Simulation summary

## TaNbCN (No. 156), Ti atom occupying a Ta lattice site, 1/9 substitution
PET-OMAD-S (machine-learned potential) results
substitution energy E_sub: -0.73 eV

## zinc-blende SiGe
GFN1-xTB (tight binding) results
incompressibility: 76 GPa

## Zn₃S₂Se(100) (No. 44), slab thickness = 9.6 Å
PET-MAD-S 1.6+D3(BJ) (machine-learned potential) results
surface energy: 0.66 J m-2

## rutile germanium oxide(100) (No. 136), slab thickness = 17.7 Å
HSE06@PBE results
valence band maximum below the vacuum level: 9.70 eV

## HfCoNiSi₂ (No. 12)
MACE-MPA-0 (machine-learned potential) results
shear modulus (VRH average): 85.74 GPa
Young's modulus (Voigt–Reuss–Hill average): 220.4 GPa
Poisson's ratio from the Hill-averaged bulk and shear moduli: 0.285
isotropic aggregate VP: 5.754 km/s
S-wave velocity of the polycrystalline material: 3.152 km/s
Debye temperature ΘD from the average sound velocity: 438.8 K

## PdAg2 (C2/m)
PBEsol results
lattice constant a: 4.881 Å
lattice parameter b: 8.465 Å
c-axis length: 4.874 Å
D_calc: 11.27 g cm⁻³
mean NN distance: 2.809 Å
conventional unit cell angle β: 109.5 °

## PtPdTe4 (P21/c), (001) surface, 10.0 Å film
PET-OMAD-S (machine-learned potential) results
surface energy: 0.34 J m-2

## Na₂HF(110) (No. 123), slab thickness = 7.0 Å
PBEsol+D3(BJ) results
valence band maximum below the vacuum level: 4.45 eV

## ScCdInO4 (R3m), (11-20) surface, 3.4 Å film
PBE0+D3(BJ)-ATM results
computed VBM–CBM gap: 4.29 eV

## KHg2, (110) film, about 9 Å thick
LDA results
remark: doubtful
DOS within ~0.2 eV of EF: 0.384 states/eV per atom

## Fe₃Ni₂Au₃ (No. 10)
PET-OMat-S (machine-learned potential) results
shear modulus (VRH average): 49.59 GPa
Young's modulus (Voigt–Reuss–Hill average): 133.3 GPa
ω_max(Γ) of the simulation cell: 246.1 cm-1

## InGaSeTe (No. 160)
PBE+D3(BJ) results
shear modulus (VRH average): 16.88 GPa
Young's modulus (Voigt–Reuss–Hill average): 41.95 GPa
single-crystal elastic constant C11: 65.14 GPa
single-crystal elastic constant C12: 18.58 GPa
single-crystal elastic constant C13: 13.02 GPa

## wolframite-type ScTaO4 (P2/c)
PBE results
average volume per atom: 11.8 A^3/atom

## Y2BiO2 (I4/mmm), (101) surface, 11.1 Å film
r²SCAN results
E_vac − EF: 2.17 eV

## potassium palladium(II) chloride (K₂PdCl₄) (No. 123), neutral K vacancy defect, 28-site supercell
r²SCAN results
total spin magnetic moment of the cell: 0.999 μ_B
largest local magnetic moment (spin contribution): 0.141 μ_B

## CuPt-ordered Ga₂AsSb(112̄0) (No. 160), slab thickness = 8.3 Å
PBE results
valence band maximum below the vacuum level: 4.62 eV

## GeSi15 (Cm), neutral Si vacancy (site 8 of 15), 48-atom cell, Si-rich
MS2 results
remark: doubtful: it includes the strain energy of another functional's geometry
formation energy: 3.52 eV

## Ga₅AlP₆ (No. 156), neutral P vacancy defect (site 5 of 6), 48-atom cell, μi = μi(pure element)
MACE-MPA-0+D3(BJ) (machine-learned potential) results
formation energy: 2.78 eV

## TiIrO₄ (No. 14)
SevenNet-l3i5 (machine-learned potential) results
incompressibility: 233 GPa

## wolfram (W), slab cut parallel to the (110) plane, approximately 11 Å thick, with Ag on the outermost W sites
PBEsol results
DOS within ~0.2 eV of EF: 0.669 states/eV per atom

## HfSTe (C2/m)
PBE+D3(BJ) results
mean layer spacing: 6.463 Å

## HfTiSe₄ (No. 12), free-standing 2D crystal, 1L nanosheet
r²SCAN results
valence band maximum below the vacuum level: 5.57 eV

## Ba4Cl5F3 (Pm)
SevenNet-0 (machine-learned potential) results
remark: doubtful: the cell and its end members may not have kept one structure
E_mix (ref. BaF₂ and BaCl₂, both Pnma): 13.31 meV per atom

## NaNbS₂(101̄0) (No. 194), slab thickness = 5.9 Å
HSE06@PBE results
electron affinity: 3.74 eV

## MgCuO₂(100) (No. 31), slab thickness = 8.3 Å
SevenNet-0 (machine-learned potential) results
surface energy: 0.92 J m-2

## K₂TaNbO₆ (No. 38), neutral O vacancy defect (site 3 of 5), 30-atom cell, μi = μi(pure element)
MACE-MPA-0+D3(BJ) (machine-learned potential) results
formation energy: 5.19 eV

## Si4Ge3Sn (P3m1), As substituting for Sn, 1 in 4
MACE-MPA-0 (machine-learned potential) results
substitution energy E_sub: -0.28 eV

## Mg₆SiSnGe (No. 44)
PET-OMat-S (machine-learned potential) results
S-wave velocity of the polycrystalline material: 3.350 km/s
Debye temperature ΘD from the average sound velocity: 385.9 K

## Nb₂V₂CN₃(010) (No. 8), slab thickness = 7.6 Å
PBE results
mean NN distance: 1.981 Å
film thickness (nucleus to nucleus): 6.262 Å
closest atom–atom distance: 1.836 Å

## ZrSn3S8 (C2/m), sheet, 1 layer
rev-vdW-DF2 results
valence band maximum below the vacuum level: 6.76 eV

## rubidium hexaiodoplatinate(IV) (Rb₂PtI₆) (No. 225), (111) slab, slab thickness = 19.3 Å
LDA results
valence band maximum below the vacuum level: 5.49 eV

## nickel monosilicide (NiSi), slab cut parallel to the (100) plane, approximately 10 Å thick, with Ge on the outermost Si sites
revPBE results
DOS within ~0.2 eV of EF: 0.436 states/eV per atom